Crystal	Symmetry	Method	G_Hill [GPa]	Polycrystalline Young's modulus (Hill) [GPa]	Structural energy difference relative to the I4/mmm form [meV per atom]	ν_VRH	Polycrystalline longitudinal elastic wave velocity v_l [km s⁻¹]	S-wave velocity of the polycrystalline material [km s⁻¹]
Ni₂CuIn	P4/mmm	SevenNet-0 (machine-learned potential)	40.56	111.4	15.65	0.373	4.662	2.099